{"compound": "YGaAl2N4", "space_group": "Pmm2", "system": "on the lattice of YScAl2N4", "method": "r²SCAN", "computed bandgap energy [eV]": 0.7}